DFT results

compound & method & remark & ΔVt [V] & added thickness [Å] & per-cation energy referenced to the corresponding crystalline oxide [eV] \\
\hline
amorphous SiO2/HfO2 with an oxide layer of 50% Be and 50% Li & DFT (r2SCAN) & a learned potential made the glass & -0.491 & 1.05 & -0.126 \\